First-principles data

We ran v2-sregTM on Sc3CuRh2Ga3 in P-62m and found that its density of states within about 0.2 eV of the Fermi level is 0.619 states/eV per atom.
When Sn4AsI2Br3 in C2/m is calculated with HSE06, the volume is 35.7 Å³ per atom.